Within DFT (PBEsol), diffusion of the pair of substitutional Si and a vacancy on Ta sites along the (10-12) twin boundary in WC-type TaN (remark: not checked against measurements; not relaxed in its magnetic state) is found to have an excess migration barrier over bulk for the easiest direction of -0.37 eV and a migration barrier in the easiest direction minus the bulk's, plus the segregation energy of -1.22 eV.